Crystal & Symmetry & Case & Method & Remark & Result \\
\hline
amorphous In-Ga-Zn oxide (In:Ga:Zn = 3:1:1) & - & In atom (with a share of the trapped electrons; neighbours O at 2.15, 2.18, 2.21, 2.22 and 2.25 Å; nearest metal In at 2.89 Å; 2.55 Å from the defect) at interstitial H (charge -1; as a hydroxyl; nearest metals Zn at 2.3 Å, Zn at 2.5 Å, In at 2.5 Å, In at 2.8 Å and Ga at 3.0 Å) & r2SCAN & not checked against measurements; a learned potential made the glass; metals trap two of the electrons, and in HSE06 such forms are almost never as stable as charge +1; includes a lasting rearrangement of the glass; without the cell's charged background, about 0.2 eV higher per unit of positive charge; with the core hole its sign may differ & initial-state In 1s binding-energy shift (relative to its element's mean in the defect-free film) 0.47 eV; initial-state In 1s binding-energy shift (relative to the same atom without the defect) 0.45 eV \\
TaP & No. 109 & freestanding 0.57-nm-thick (001)-oriented thin film, 4 atomic layers thick, inequivalent surfaces, Ta termination on top, in-plane current along the less conductive <100> direction at 300 K & RPBE on rescaled r²SCAN geometries & not checked against measurements; functionals differ widely on its moments & ballistic conductance per width 4.95 G₀/nm; ballistic conductance per cross-sectional area 0.668 ×10¹⁵ S/m²; ratio to the bulk's ballistic conductance per area 13.2; ratio to the bulk's conductivity (at the same constant relaxation time) 7.21; share of the ballistic conductance in the majority spin channel 49 % \\
Ir(211): cyclo[CH(O)CH$_2$CH$_2$CHCHCH$_2$CH$_2$CH]* → cyclo[CCH$_2$CH$_2$CHCH(O)CH$_2$CH$_2$CH]* + H* & - & - & optB88-vdW//rev-vdW-DF2 & not checked against measurements & reaction energy (each species adsorbed separately) -0.59 eV \\
gaseous Cu(OH)2 & - & name: dihydroxocopper & ωB97X-D3(BJ) & - & Cu-O distance (center to ligand) 1.742 Å; O-Cu-O angle 180 degrees \\
the gas-phase dissociation AlFCl2⁻ → AlCl2⁻ + F & - & - & ωB97M-V//ωB97X-D3(BJ) & not checked against measurements & dissociation energy at 0 K 5.31 eV \\
amorphous In-Ga-Zn oxide (In:Ga:Zn = 2:1:1) & - & H atom (neighbours Zn at 1.73 Å (which has 4 O); nearest O at 2.36 and 2.38 Å) with the most spin in its sphere at interstitial H (charge 0; as H on metal; nearest metals Zn at 1.7 Å, In at 2.5 Å, Ga at 2.6 Å, In at 2.7 Å and In at 2.7 Å) & r2SCAN & a learned potential made the glass; this form is never the stable one in HSE06 & net s spin on the atom (in its PAW sphere) 0.216 electrons \\
indium-doped zinc blende AlN, 8.33 at.% on the cation sublattice & - & zero pressure, one Al$_{44}$In$_4$N$_{48}$ SQS & HSE06 on r²SCAN+rVV10 geometries & not checked against measurements & highest filled level relative to the wurtzite phase's (aligned at the anions) -0.03 eV; lowest empty level relative to the wurtzite phase's (aligned at the anions) -0.45 eV \\
a-SiO$_2$ (4.1 OH/nm²) & - & bis(2,4-dimethylpentadienyl)ruthenium adsorbed on a full inhibitor layer of bis(dimethylamino)dimethylsilane (bound by SiMe2(NMe2)2 + H* → SiC4H12N* + C2H7N; 2.1 per nm²), in-plane cell area 1.45 nm² & transition-state theory on HSE06-D3(BJ)//r²SCAN+rVV10 & not checked against measurements; one patch of a glass that a learned potential made; the slab has a lower form; with estimated vibrations & Arrhenius activation energy of molecular desorption (250 °C) 0.81 eV; log10 of the rate constant of molecular desorption in s⁻¹ (150 °C) 9.3; log10 of the rate constant of molecular desorption in s⁻¹ (250 °C) 11.1; log10 of the rate constant of molecular desorption in s⁻¹ (350 °C) 12.4 \\
gas-phase reaction LiI → Li + I & - & - & a collision-limit estimate on r²SCAN-D4//PBE0-D3(BJ) & not checked against measurements & log10 of an upper bound on the high-pressure rate constant in s⁻¹ (200 °C) -22.1; log10 of an upper bound on the high-pressure rate constant in s⁻¹ (300 °C) -15.7; log10 of an upper bound on the high-pressure rate constant in s⁻¹ (400 °C) -11.2 \\
SnNiY & No. 62 & geometry optimized at the r²SCAN level, axis convention b < a < c & PBEsol + Boltzmann transport with a constant relaxation time & the same calculation in r2SCAN missed its lab check on Hall coefficients for a constant mean free path; so anisotropic that a polycrystal's value can lie far from the mean & ordinary weak-field Hall coefficient at 295 K (negative if electron-like) (field along a) 7.36 ×10⁻¹⁰ m³/C; ordinary weak-field Hall coefficient at 295 K (negative if electron-like) (field along b) -0.301 ×10⁻¹⁰ m³/C; ordinary weak-field Hall coefficient at 295 K (negative if electron-like) (field along c) 3.70 ×10⁻¹⁰ m³/C; ordinary weak-field Hall coefficient at 295 K (negative if electron-like) (averaged over directions) 3.58 ×10⁻¹⁰ m³/C \\
gas-phase dissociative ionization e⁻ + TaMe5 → TaMe4 + CH3⁺ + 2 e⁻ & - & - & PBE0-D3(BJ)//ωB97X-D3(BJ) & not checked against measurements; a structure keeps a stray imaginary mode & thermochemical threshold energy at 0 K 12.31 eV \\
a-HfO$_2$ (6.7 OH/nm²) & - & reaction SnCl4 → SnCl3* + Cl*, in-plane cell area 1.19 nm² & r²SCAN+rVV10 & one patch of a glass that a learned potential made & Bader charge of the reacting Hf atom at the transition state 2.69 e; Bader charge of the reacting O atom at the transition state -1.28 e; Bader charge of the reacting Sn atom at the transition state 2.29 e; Bader charge of the reacting Cl atom at the transition state -0.75 e \\
gaseous SiH3(iPr-amd) & - & iPr-amd: N,N'-diisopropylacetamidinato & PBE0-D3(BJ) & - & dipole moment 3.18 D; HOMO energy -6.26 eV; calculated HOMO-LUMO gap 5.91 eV; zero-point energy 710.4 kJ/mol; standard entropy at 298 K 501 J/(mol K); harmonic wavenumber of the strongest infrared band 1710 cm-1 \\
elementary step NH$_3$* + F* → NH$_2$* + HF* on Ru(0001) & - & - & harmonic transition-state theory on optB88-vdW//rev-vdW-DF2 & the same calculation in rev-vdW-DF2 missed its lab check on barriers & log10 of the backward rate constant in s⁻¹ (300 °C, per site at unit coverages) 10.3 \\
amorphous indium gallium oxide (2:1 In:Ga) with one O replaced by N & - & - & HISS & a learned potential made the glass; not checked against measurements, and a related check on crystals missed; a single hole may be bound too weakly & standard deviation over sites of the effective correlation energy U 0.76 eV \\
NO overlayer on IrAl(110) with both Al and Ir exposed & - & slab cell with a surface area of 1.02 nm² & rev-vdW-DF2 & not checked against measurements & mean adsorption energy per adsorbate (negative if bound) (1.0 per nm²) -2.01 eV; mean adsorption energy per adsorbate (negative if bound) (3.9 per nm²) -1.84 eV; mean adsorption energy per adsorbate (negative if bound) (5.9 per nm²) -1.76 eV; mean adsorption energy per adsorbate (negative if bound) (7.8 per nm²) -1.71 eV; mean adsorption energy per adsorbate (negative if bound) (9.8 per nm²) -1.54 eV; mean adsorption energy per adsorbate (negative if bound) (11.7 per nm²) -1.45 eV \\
gas-phase DEA reaction CrBr$_4$ + e⁻ → CrBr$_3$⁻ + Br & - & - & ωB97M-V//ωB97X-D3(BJ) & not checked against measurements; unsure, as CCSD(T) disagrees & thermochemical threshold energy at 0 K -2.45 eV \\
amorphous InGaZnO$_4$ & - & In atom (with a share of the trapped electrons; neighbours O at 2.16, 2.16, 2.21 and 2.28 Å; nearest metal In at 3.07 Å; 2.03 Å from the defect) at an O vacancy (charge 0; the missing O was bonded to 3 In and 1 Ga; nearest metals In at 1.8 Å, In at 2.0 Å, In at 2.2 Å, Ga at 2.4 Å and Ga at 3.3 Å) & r2SCAN & a learned potential made the glass & gain of s electrons in the atom's sphere (relative to the same atom without the defect) 0.11 \\
the reaction SiH2F2* → SiHF2* + H* on Si-terminated IrSi(011) (axes b < a < c) & - & - & harmonic transition-state theory on r²SCAN+rVV10//rev-vdW-DF2 & the same calculation in rev-vdW-DF2 missed its lab check on barriers; the path may rise further; only an estimate, as no saddle converged; further bonds break past the saddle & log10 of the forward rate constant in s⁻¹ (200 °C) 11.6; log10 of the forward rate constant in s⁻¹ (300 °C) 11.6; log10 of the forward rate constant in s⁻¹ (400 °C) 11.6; log10 of the backward rate constant in s⁻¹ (300 °C, per site at unit coverages) -4.7; log10 of the reaction probability per collision from the gas (300 °C) -0.8 \\
cubic GaAs & - & Ru incorporated on the Ga sublattice, defect charge +1, concentration 1e20 cm⁻³, carrier-phonon scattering not included & HSE06 (partly with r²SCAN force constants) + T-matrix and Boltzmann transport & the same calculation in r2SCAN missed its lab check on dopants that give free carriers; from a small supercell, whose images affect the defect strongly & lattice thermal conductivity at 300 K (with only the defect's mass change) 42.0 W/(m K) \\
Ru at the Σ13 (431)[-111] symmetric tilt grain boundary in bcc Mo & - & one solute atom per 1.01 nm² & RPBE & only its sign in r2SCAN was checked against measurements & Rice-Wang change in the work of separation per solute atom (negative if embrittling) (solute at its most stable site on either fracture surface) -0.02 eV \\
gas-phase reaction SiHCl3 → SiCl2 + HCl & - & - & r²SCAN-D4//PBE0-D3(BJ) & not checked against measurements & reaction enthalpy at 298 K 243.2 kJ/mol \\
c-Si & - & O interstitial neighboring a substitutional Pt impurity, charge +1, spin 1/2, about Cs symmetry, nucleus: Si with 4 Si at 2.35 to 2.36 Å, 5.84 Å from the atom with the most spin, mean of 2 alike & HSE06 & probably depends on the cell's size & net spin on the atom (in its Voronoi cell) 0.023 electrons; net s spin on the atom (in its PAW sphere) 0.001 electrons; net p spin on the atom (in its PAW sphere) 0.010 electrons; net d spin on the atom (in its PAW sphere) 0.001 electrons \\
fluorinated α-Al2O3(0001), with 15.3 bridging F per nm² & - & etch step *AlF3 + *O + HF(g) + H2O(g) → *AlF3-F + *O-H + H2O(g) (HF splitting its H-F bond over AlF3 and O, with H2O as the proton's relay), 1.37 nm² cell & r²SCAN+rVV10 & not checked against measurements; a surface atom is also pulled from its site & reaction energy (from the separated reactants to the separated products) 0.32 eV; reaction energy (from the separated reactants to the adsorbed products, before desorption) -0.65 eV; desorption energy of the gaseous product 0.97 eV \\